DFT results

PW91 run on S3 Sb4 Te3 [C2/m] finished: mh* (harmonic average over directions) = 0.315 m0
PBEsol run on SnSi6Ge7 [R3] finished: cell parameter a = 10.53 Å, unit-cell edge length c = 9.749 Å
PBEsol run on Ti2SnN3Br [P4/mmm], neutral N vacancy (5-fold site), 28-atom cell, from the pure elements finished: energy of formation = 1.69 eV
vdW-DF-C09 run on Ga1 Sb1 Se2 Te1 [C2/m], nanosheet, 1 layer thick finished: cleavage energy Ecl = 0.45 J m-2